DFT results

rev-vdW-DF2 predicts that the reaction Ta(N(CH3)2)5(NH2)* → Ta(N(CH3)2)5* + NH2* on N-terminated ε-TaN(10-11) has a length of the breaking Ta-N bond in the transition state of 3.41 Å, an absolute value of the transition-state imaginary frequency, frozen slab of 75 cm-1, a total net Bader charge of the adsorbed species in the TS geometry of -0.74 e and a ZPVE correction to the forward barrier height of -0.02 eV.